When interstitial Cl in Hg3Se2Cl2 (I213) is calculated with r2SCAN+rVV10 with HSE06 band edges, the (+1/-1) defect level above the top of the valence band is 2.10 eV and the (+1/-1) defect level below the bottom of the conduction band is 0.79 eV.